First-principles data

We ran r2SCAN on a Ge dangling bond (backed by three Si) with added Cl near the interface of SiO2 on relaxed Si0.75Ge0.25(001) (0.6 Å into the Si0.75Ge0.25 from interface 2) (remark: one site in one model; the site was built around H, so may be tight; a lower structure may be missing; not checked against measurements) and found that its passivation reaction energy (negative if exothermic) exchanging atoms with Cl2 molecules (Fermi level at mid-gap of Si0.75Ge0.25) is -1.69 eV and its passivation reaction energy (negative if exothermic) from HCl, releasing 1/2 H2 (Fermi level at mid-gap of Si0.75Ge0.25) is -0.72 eV.

We ran HSE06 ΔSCF on r²SCAN geometries on the H-Y pair (H_i–Y_Al) in alpha-Al2O3 (charge +1, atom: O with 1 H at 0.99 Å, 3 Al at 1.93 to 2.19 Å and 1 Y at 2.40 Å, 1.0 Å from the defect) (remark: such values missed their lab check) and found that its core-level O 1s binding-energy shift (relative to the perfect crystal) is 2.38 eV.

We ran rev-vdW-DF2 on the reaction Ir(CH2CHCHCH2)(Cp)* → Ir(Cp)* + CH2CHCHCH2* on Ir(211) precovered with 7.7 NH per nm² (1.82 nm² cell) (remark: the barrier may be too high, as the path starts above the reactants' lowest state) and found that its Ir-C distance in the transition state (breaking bond) is 2.51 Å, its magnitude of the transition state's imaginary frequency (rigid slab) is 99 cm-1, its net Bader charge on the adsorbate in the transition state is -0.03 e and its zero-point correction to the forward barrier is -0.02 eV.

When interfacial Mo in the Ir(111)/Ti-TiN(111) coincidence interface (Ti-terminated TiN) (one solute atom per 1.02 nm², matched at 16:13 surface cells, rotated by 13.9°, TiN strained by 0.8% and 0.8%) is calculated with r2SCAN (remark: this method missed its lab check; an idealized interface, with no sites tried inside the TiN; the conductor would break within itself first), the Rice-Wang change in the work of separation per solute atom (negative if embrittling) (solute on the Ir fracture surface) is -0.48 eV and the change in the work of separation per area (solute on the Ir fracture surface) is -0.08 J/m².

When a Zn atom (bonded to 4 O; 2.10 Å from the defect) at an O vacancy (charge +2; the missing O was bonded to 2 In and 2 Zn; nearest metals Zn at 2.1 Å, In at 2.3 Å, In at 2.3 Å, Zn at 2.4 Å and Zn at 3.5 Å) in amorphous In-Ga-Zn oxide (In:Ga:Zn = 2:1:3) is calculated with LAK on r²SCAN geometries (remark: such values missed their lab check; a learned potential made the glass), the quadrupole coupling C_Q of ⁶⁷Zn is 27.0 MHz.

When water-induced In–N bond scission in aqueous InCl2(H2O)-NHIn(OH)2(H2O) (a molecular model of InN) (3 further explicit waters, in pure water, hydrolysis) is calculated with ωB97M-V/SMD//B3LYP-D4 (remark: this method missed its lab check; the change with temperature is unreliable; the metal has fewer neighbors than in many solids, so may react far more easily than its film; the metal may hold too few waters; ωB97M-V's barriers on metals are below measured ones; forms with a further bridge, which can be much lower, were left out), the Gibbs energy barrier at 80 °C (largest rise from the reactants or any minimum reached first) is 58.8 kJ/mol, the log10 of the Eyring rate per bond in s⁻¹ (80 °C, in pure water) is 4.2, the Gibbs energy barrier at 160 °C (largest rise from the reactants or any minimum reached first) is 57.4 kJ/mol and the log10 of the Eyring rate per bond in s⁻¹ (160 °C, in pure water) is 6.0.

When the P-B pair (P_Ge–B_Ge) in zinc-blende Si0.5Ge0.5 (an ordered alloy, charge 0, Cs symmetry, local vibrational mode: the 8th highest of 10, in a phonon gap) is calculated with r2SCAN (remark: its lab check passed, but had no case like this), the isotope shift of the harmonic wavenumber (¹⁰B in place of ¹¹B at the defect's B) is 1.7 cm-1.

We ran PW6B95-D3(BJ)//ωB97X-D3(BJ) on gaseous Mo(CH3O)CpCl2 and found that its energy of the singlet relative to the triplet is 13.4 kJ/mol.

We ran LAK with a full core hole on r²SCAN geometries on an O atom (neighbours Zn at 1.92 Å (which has 4 O), Zn at 1.99 Å (4 O), Zn at 2.06 Å (4 O), In at 2.28 Å (6 O)) in amorphous indium-zinc oxide (1:2 In:Zn) (defect-free, quenched sample 5, 1 eV broadening, energy scale calibrated to ZnO's measured peak) (remark: not checked against measurements; a learned potential made the glass) and found that its peak cross-section of the O K-edge absorption (1st of 3 peaks) is 1.07 Mb, its peak cross-section of the O K-edge absorption (2nd of 3 peaks) is 0.72 Mb and its peak cross-section of the O K-edge absorption (3rd of 3 peaks) is 0.42 Mb.

We ran r2SCAN on an O vacancy with added 2 H near the interface of SiO2 on Si0.5Ge0.5(001) strained to Si (0.3 Å into the Si0.5Ge0.5 from interface 1) (remark: one site in one model; one charge is only metastable; the same calculation in HSE06 missed its lab check) and found that its transition level above valence band of Si0.5Ge0.5 (+2/+1) is -0.22 eV, its transition level above valence band of Si0.5Ge0.5 (+2/0) is -1.40 eV and its transition level above valence band of Si0.5Ge0.5 (+1/0) is -2.59 eV.

When the dissociation of adsorbed MoOCl4 into adsorbed MoOCl3 and Cl on Cl-precovered Mo(110) (8.0 Cl atoms per nm²) (1.12 nm² cell) is calculated with harmonic transition-state theory on r²SCAN+rVV10//rev-vdW-DF2 (remark: the same calculation in rev-vdW-DF2 missed its lab check on clean surfaces' barriers; the layer rearranges into a higher form than its reference, and a lower one may exist; only an estimate, as no saddle converged), the log10 of the backward rate constant in s⁻¹ (300 °C, per site at unit coverages) is 10.6.

We ran r²SCAN+rVV10 on Co on Mo's site beside a vacancy of Se in free-standing monolayer 2H-MoSe2 (remark: such values missed their lab check) and found that its transition level above valence band (-1/-2) is 1.80 eV, its transition level below conduction band (-1/-2) is -0.23 eV and its transition level relative to the vacuum level (-1/-2) is -3.78 eV.

When the surface reaction MoF5_ad → MoF4_ad + F_ad on Si-terminated Mo3Si(110) in the presence of 5.2 coadsorbed I per nm² (1.35 nm² cell) is calculated with harmonic transition-state theory on RPBE//rev-vdW-DF2 (remark: may be too fast, as any rise to the separated fragments isn't counted), the log10 of the forward rate constant in s⁻¹ (200 °C) is 8.7, the log10 of the forward rate constant in s⁻¹ (300 °C) is 9.5, the log10 of the forward rate constant in s⁻¹ (400 °C) is 10.0 and the log10 of the reaction probability per collision from the gas (300 °C, if the layer doesn't block it) is -9.7.

When gaseous Mo(CO)5(py)⁻ (doublet, anion of: pentacarbonyl(pyridine)molybdenum) is calculated with ωB97X-D3(BJ), the largest C-Mo-N angle is 180 degrees.

When the reaction Ru(acac)2(CO)2* → Ru(acac)2(CO)* + CO* on Ru(0001) precovered with 23.9 B per nm² (1.59 nm² cell, acac: acetylacetonate) is calculated with harmonic transition-state theory on RPBE//rev-vdW-DF2 (remark: the barrier may be too high, as the path starts above the reactants' lowest state; the saddle has no imaginary mode on a rigid slab; the surface itself rearranges; the search may have missed a lower arrangement of the layer; may be too fast, as any rise to the separated fragments isn't counted), the log10 of the reaction probability per collision from the gas (300 °C) is -19.6.

We ran r2SCAN on an O atom (bonded to 1 In, 2 Ga and 1 Zn at 1.87 to 2.25 Å) in In-Ga-Zn oxide (amorphous, 1:2:1 metal atomic ratio) (defect-free, quenched sample 6) (remark: such values missed their lab check; a learned potential made the glass) and found that its quadrupole coupling C_Q of ¹⁷O is 1.64 MHz and its field-gradient asymmetry η is 0.89.

We ran r²SCAN+rVV10 on the reaction O-Ta(NMe2)4* + O3 → O-Ta(NMe2)3(NMeCH2-OOOH)* (oxidant's insertion; following O-H* + Ta(NMe2)5 → O-Ta(NMe2)4* + HNMe2; the grafted Ta is bonded to one O of the surface) on α-cristobalite SiO2(101) surface with a single-silanol density of 4.9 nm⁻² (1.63 nm² cell) (remark: not checked against measurements) and found that its reaction energy (from the separated reactants to the product) is -2.44 eV.

When the reaction Sn (adatom) + Si (top layer) → Sn (top layer) + Si (adatom) (an adatom's exchange into the top layer) on clean Si0.75Ge0.25(001)-2×1, strained to the lattice of Si (−1.0%) (2.36 nm² cell) is calculated with transition-state theory on RPBE//r²SCAN+rVV10 (remark: not checked against measurements; a spin crossing wasn't calculated; its electronic state is in doubt; one random arrangement of the alloy; this method's largest rise lies between other states), the log10 of the rate constant of crossing the barrier in s⁻¹ (400 °C) is 2.8, the log10 of the rate constant of crossing the barrier in s⁻¹ (600 °C) is 5.1, the log10 of the rate constant of crossing the barrier in s⁻¹ (800 °C) is 6.5 and the log10 of the rate constant of crossing the barrier in s⁻¹ (1000 °C) is 7.5.

We ran PBEsol ΔSCF on HSE06 geometries on an N atom (bonded to 4 Ga at 1.87 to 1.97 Å; 3.1 Å from the defect's centre; 1.7 Å into the GaN from the interface at the Ga face (0001) of GaN) at an N vacancy with added F (charge +2; 1.3 Å into the GaN from the interface at the Ga face (0001) of GaN) in a stack of Al2O3 on (0001)-oriented GaN (remark: atoms' shifts narrowly missed their lab check; one small model of the interface; the glass has partly ordered) and found that its core-level N 1s binding-energy shift (relative to the mean line inside the GaN without the defect) is 0.83 eV, its initial-state part of the N 1s shift (relative to the mean line inside the GaN without the defect) is 0.69 eV and its final-state (screening) part of the N 1s shift (relative to the mean line inside the GaN without the defect) is 0.14 eV.

We ran RPBE//r²SCAN+rVV10 on the reaction W(CO)4* + CO(g) → W(CO)5* at the added W atom (originally bonded to 4 W) on W(110) with a single adatom (1.77 nm² cell) (remark: not checked against measurements; a state may be metastable) and found that its reaction energy of the ligand's uptake is -0.70 eV.

We ran r2SCAN on a free-standing wire, 0.86 nm across and running along [110], of Nb3Al in Pm-3n (24 atoms per repeat, as Al6Nb18) and found that its share of the bulk's bonds lost in the ideal cut (bonds of up to 3.49 Å) is 34 % and its share of undercoordinated atoms in the ideal cut is 88 %.

When Si on Ga's site next to a vacancy of Ga in zinc-blende GaAs in F-43m (charge -1, spin 1/2, about C1 symmetry, nucleus: As with 3 Ga at 2.45 Å, with the most spin) is calculated with HSE06, the net spin on the atom (in its Voronoi cell) is 0.455 electrons, the net s spin on the atom (in its PAW sphere) is 0.023 electrons, the net p spin on the atom (in its PAW sphere) is 0.228 electrons and the net d spin on the atom (in its PAW sphere) is -0.001 electrons.

When AlH(CH3)2* on Al/Sc-terminated Al3Sc(111) precovered with 8.6 CH3/nm² (1.16 nm² cell) is calculated with RPBE//rev-vdW-DF2 (remark: a rough estimate, and no saddle; the path's top lies elsewhere), the energy to press the molecule through the layer, relative to the gas is 1.80 eV.

When the reaction Zr(NH2)* + F* + NH3(g) → Zr(NH2)2* + HF(g) at a top Zr atom (originally bonded to 6 F; already out on the surface, 6.4 Å from its lattice site) on fluorinated (-111) facet of m-ZrO2 carrying 18.0 F per square nanometre (in a rebuilt form of the surface, 1.33 nm² cell) is calculated with RPBE//r²SCAN+rVV10 (remark: not checked against measurements; a state may be metastable; includes a rearrangement of the surface; the surface has many rebuilt forms, and lower ones may exist; the surface is metastable, as it has a lower form), the reaction energy of the ligand's uptake is 0.93 eV.